{"formula": "MgNb2Rh3", "sg": "P4/mmm", "xc": "mBEEF", "remark": "doubtful: the average over energy may be far from the value at the Fermi level itself, and can even change the other way", "density of states N(E) averaged over approximately EF ± 0.2 eV [states/eV per atom]": 0.823}
{"formula": "AsMo3P2", "sg": "P-6m2", "case": "at the lattice parameters of Ta3AsP2", "xc": "DFT (r2SCAN)", "density of states N(E) averaged over approximately EF ± 0.2 eV [states/eV per atom]": 0.469, "orientationally averaged unscreened plasma frequency [eV]": 4.906, "free-carrier plasma energy in the ab plane [eV]": 4.604, "c-axis Drude plasma frequency [eV]": 5.460, "direction-averaged resistivity scaling figure of merit (ρ0λ) [10⁻¹⁶ Ω m²]": 12.29, "ρ0λ within the basal plane [10⁻¹⁶ Ω m²]": 13.67}
{"formula": "Ir2NiSi6", "sg": "P-3m1", "case": "at the lattice parameters of Co2NiSi6", "xc": "DFT-PBEsol", "density of states N(E) averaged over approximately EF ± 0.2 eV [states/eV per atom]": 0.208}
{"formula": "GaMoNi", "sg": "P-62m", "xc": "MS-B86bl", "density of states N(E) averaged over approximately EF ± 0.2 eV [states/eV per atom]": 1.173}
{"formula": "N5Ta2VZr2", "sg": "P-6m2", "case": "at the lattice parameters of Ta2Nb2VN5", "xc": "hybrid DFT (HSE06)", "density of states N(E) averaged over approximately EF ± 0.2 eV [states/eV per atom]": 0.294}
{"formula": "Cu2Zn3", "sg": "R-3m", "xc": "DFT (LDA)", "density of states N(E) averaged over approximately EF ± 0.2 eV [states/eV per atom]": 0.206}
{"formula": "Fe6AlGe", "sg": "P4/mmm", "xc": "hybrid DFT (HSE06)", "density of states N(E) averaged over approximately EF ± 0.2 eV [states/eV per atom]": 0.377, "spin polarization around the Fermi energy [%]": -26.04, "largest atomic spin magnetic moment [Bohr magnetons]": 3.066}
{"formula": "NbZrN", "sg": "P4/nmm", "case": "on the lattice of NbMoN", "xc": "r2SCAN+SOC", "density of states N(E) averaged over approximately EF ± 0.2 eV [states/eV per atom]": 0.662}
{"formula": "Ba2IrNi", "sg": "R3m", "xc": "r2SCAN+D3(BJ)", "density of states N(E) averaged over approximately EF ± 0.2 eV [states/eV per atom]": 0.525, "average Fermi velocity [10⁵ m/s]": 2.806, "spin polarization around the Fermi energy [%]": 7.09, "largest atomic spin magnetic moment [Bohr magnetons]": 0.078}
{"formula": "Pd3Ga", "sg": "Pm-3m", "xc": "AM05", "density of states N(E) averaged over approximately EF ± 0.2 eV [states/eV per atom]": 0.886, "average Fermi velocity [10⁵ m/s]": 3.281}
{"formula": "1T-S2Ti", "sg": "P-3m1", "case": "-1% [11-20] uniaxial strain", "xc": "vdW-DF3-opt1", "density of states N(E) averaged over approximately EF ± 0.2 eV [states/eV per atom]": 0.196, "average Fermi velocity [10⁵ m/s]": 3.199, "elastic strain energy [meV atom⁻¹]": 0.780, "uniaxial normal stress (compression negative) [GPa]": -1.378}
{"formula": "AgWZn2", "sg": "P4/mmm", "xc": "DFT-PBEsol", "density of states N(E) averaged over approximately EF ± 0.2 eV [states/eV per atom]": 0.297, "single-crystal elastic constant C11 [GPa]": 338.5, "single-crystal elastic constant C12 [GPa]": 60.15, "single-crystal elastic constant C13 [GPa]": 117.9, "single-crystal elastic constant C33 [GPa]": 195.7, "single-crystal elastic constant C44 [GPa]": 74.11}
{"formula": "CO3Rb", "sg": "R-3c", "case": "(11-20) plane strained biaxially by -2.4%", "xc": "DFT-PBEsol", "remark": "doubtful: the average over energy may be far from the value at the Fermi level itself, and can even change the other way", "density of states N(E) averaged over approximately EF ± 0.2 eV [states/eV per atom]": 1.097}
{"formula": "AlV2", "sg": "Cmcm", "xc": "DFT-PBEsol", "density of states N(E) averaged over approximately EF ± 0.2 eV [states/eV per atom]": 0.891}
{"formula": "Al3CuNiPt", "sg": "P4mm", "xc": "DFT (r2SCAN)", "density of states N(E) averaged over approximately EF ± 0.2 eV [states/eV per atom]": 0.295}
{"formula": "YAlGe", "sg": "P-6m2", "xc": "r2SCAN+D3(BJ)-ATM", "density of states N(E) averaged over approximately EF ± 0.2 eV [states/eV per atom]": 0.163, "average Fermi velocity [10⁵ m/s]": 4.253, "orientationally averaged unscreened plasma frequency [eV]": 2.255, "c-axis Drude plasma frequency [eV]": 2.247, "direction-averaged resistivity scaling figure of merit (ρ0λ) [10⁻¹⁶ Ω m²]": 51.76, "ρ0λ within the basal plane [10⁻¹⁶ Ω m²]": 52.78}